Computed values

## Cu (Fm-3m, #225), ordered alloy with Cr substituting for 1 of 16 Cu atoms, charge-neutral Cu15Cr supercell (Im-3m) under uniaxial tensile stress along [110]
DFT (r2SCAN) results
strain energy at 1% tensile strain: 0.5 meV/atom
strain energy at 2.5% tensile strain: 3.0 meV/atom
strain energy at 5% tensile strain: 10.1 meV/atom
strain energy at 6.2% tensile strain: 14.4 meV/atom
strain energy at 7.5% tensile strain: 18.7 meV/atom
strain energy at 8.1% tensile strain: 20.9 meV/atom

## Ge (Fd-3m, #227), ordered alloy with Si substituting for 1 of 32 Ge atoms, charge-neutral Ge31Si cell with I-43m symmetry, under [111] uniaxial tensile stress, remaining stresses zero
DFT (r2SCAN) results
strain energy at 15% tensile strain: 184.7 meV/atom
strain energy at 17.5% tensile strain: 235.6 meV/atom
strain energy at 20% tensile strain: 286.5 meV/atom

## cubic InAs (F-43m, #216), under hydrostatic tension
DFT (r2SCAN) results
strain energy at 12% mean linear strain: 433.6 meV/atom
strain energy at 14% mean linear strain: 551.7 meV/atom
strain energy at 16% mean linear strain: 674.4 meV/atom
strain energy at 18% mean linear strain: 799.7 meV/atom

## hexagonal TiB2 (P6/mmm, #191), AlB2 prototype, [0001] tensile loading, all other stresses zero
DFT (r2SCAN) results
strain energy at 15% tensile strain: 211.8 meV/atom
strain energy at 17.5% tensile strain: 276.6 meV/atom
strain energy at 20% tensile strain: 346.2 meV/atom
strain energy at 22.5% tensile strain: 419.6 meV/atom
strain energy at 25% tensile strain: 496.1 meV/atom

## orthorhombic TiSi2 (Cmcm, #63), C49 phase (a < c < b setting), shear on the (010) plane in the [100] direction, remaining stress components relaxed to zero
DFT (r2SCAN) results
elastic strain energy per atom at a shear strain of 1.4%: 1.0 meV/atom
elastic strain energy per atom at a shear strain of 3.5%: 6.5 meV/atom
elastic strain energy per atom at a shear strain of 7%: 25.6 meV/atom
elastic strain energy per atom at a shear strain of 10.5%: 56.1 meV/atom
elastic strain energy per atom at a shear strain of 14%: 96.1 meV/atom
elastic strain energy per atom at a shear strain of 17.5%: 143.1 meV/atom

## cubic KTaO3 (Pm-3m, #221), cubic perovskite phase, pure shear stress on the (110) plane in the [1-10] direction
DFT (r2SCAN) results
remark: past the first instability in r2SCAN
elastic strain energy per atom at a shear strain of 21%: 287.9 meV/atom
elastic strain energy per atom at a shear strain of 24.5%: 373.3 meV/atom
elastic strain energy per atom at a shear strain of 28%: 462.2 meV/atom
elastic strain energy per atom at a shear strain of 31.5%: 552.4 meV/atom
elastic strain energy per atom at a shear strain of 35%: 641.4 meV/atom
elastic strain energy per atom at a shear strain of 38.5%: 727.5 meV/atom

## CaO (Fm-3m), in shear on (111) along [11-2], other stresses relaxed
DFT (r2SCAN) results
elastic strain energy per atom at a shear strain of 1.4%: 0.7 meV/atom
elastic strain energy per atom at a shear strain of 3.5%: 4.4 meV/atom
elastic strain energy per atom at a shear strain of 7%: 17.9 meV/atom
elastic strain energy per atom at a shear strain of 10.5%: 40.3 meV/atom
elastic strain energy per atom at a shear strain of 14%: 71.1 meV/atom
elastic strain energy per atom at a shear strain of 17.5%: 109.7 meV/atom

## cubic TaC (Fm-3m, #225), stretched along [110], otherwise unconstrained
DFT (r2SCAN) results
strain energy at 1% tensile strain: 1.8 meV/atom
strain energy at 2.5% tensile strain: 11.1 meV/atom
strain energy at 5% tensile strain: 41.9 meV/atom
strain energy at 7.5% tensile strain: 88.7 meV/atom

## Mo (Im-3m, #229), ordered alloy with Au substituting for 1 of 16 Mo atoms, uncharged Mo15Au ordered cell, symmetry Pm-3m, pulled along [100] under uniaxial stress
DFT (r2SCAN) results
strain energy at 12.5% tensile strain: 167.4 meV/atom
strain energy at 15% tensile strain: 214.8 meV/atom

## ZrN (Fm-3m), in shear on (001) along [100], other stresses relaxed
DFT (r2SCAN) results
elastic strain energy per atom at a shear strain of 21%: 216.6 meV/atom
elastic strain energy per atom at a shear strain of 24.5%: 291.6 meV/atom
elastic strain energy per atom at a shear strain of 28%: 372.9 meV/atom
elastic strain energy per atom at a shear strain of 30.4%: 430.2 meV/atom
elastic strain energy per atom at a shear strain of 31.5%: 458.3 meV/atom
elastic strain energy per atom at a shear strain of 33.2%: 501.1 meV/atom

## tetragonal ZrAl3 (I4/mmm, #139), D0₂₃, [001] uniaxial tensile stress, other stress components relaxed to zero
DFT (r2SCAN) results
strain energy at 1% tensile strain: 1.1 meV/atom
strain energy at 2.5% tensile strain: 6.7 meV/atom
strain energy at 5% tensile strain: 25.4 meV/atom
strain energy at 7.5% tensile strain: 55.1 meV/atom
strain energy at 10% tensile strain: 94.2 meV/atom
strain energy at 12.5% tensile strain: 140.8 meV/atom

## W (Im-3m, #229), ordered alloy with La substituting for 1 of 16 W atoms, uncharged W15La ordered cell, symmetry Pm-3m, pulled along [100] under uniaxial stress
DFT (r2SCAN) results
strain energy at 15% tensile strain: 268.4 meV/atom